beta-ZnC₂O₄, (010) slab, terminated by 2 O, with C beneath, from the bulk band edges
functional: DFT-r2SCAN
electron affinity χ: 4.32 eV